cubic SrTiO3 (100) with an orthorhombic InSbS3 (001) overlayer
functional: r²SCAN+rVV10
work of separation W_sep: 0.353 J/m^2
shortest distance across the interface: 2.67 angstrom
interface dipole: -0.240 eV

Im-3m Na(110) on I4/mcm Pt3Ge(101)
functional: r²SCAN+rVV10
work of separation W_sep: 1.78 J/m^2
shortest distance across the interface: 2.72 angstrom
contact potential difference Φ(Na) − Φ(Pt3Ge): -2.49 eV